When the (110) face of Mg2Rh in I4/mmm (thickness t = 8.9 Å) is calculated with rVV10 (remark: doubtful), the DOS within ~0.2 eV of EF is 0.487 states/eV per atom.
We ran HSE06 on Sb(Sc) (15-fold site) in Sc5Si3 in P63/mcm (substitution level 1/20) and found that its DOS within ~0.4 eV of EF is 0.443 states/eV per atom.